Simulation summary

CuCl adsorbed on Al/Cu-terminated θ-CuAl2(101) / detailed balance with unit sticking on optB88-vdW//rev-vdW-DF2 (remark: the same calculation in rev-vdW-DF2 missed its lab check on binding energies) / desorption rate constant at 200 °C, log10(k/s⁻¹) -20.1 / desorption rate constant at 300 °C, log10(k/s⁻¹) -13.8 / desorption rate constant at 400 °C, log10(k/s⁻¹) -9.5